{"formula": "clean (101̄0)-oriented GaN surface", "case": "surface Ga atom (bonded to 3 N, and to O of the adsorbate; 0.1 Å below the adsorbate-free surface's top heavy atom) beside reacted MoO2Cl2 (split into ClMoO2 (on Ga and N) and Cl (on Ga)), surface coverage 1.01 nm⁻²", "xc": "r2SCAN+rVV10", "remark": "other products may be lower", "shortest bond length Ga-N [Å]": 1.83, "longest bond length Ga-N [Å]": 1.95, "bond length Ga-O (to the adsorbate) [Å]": 1.95}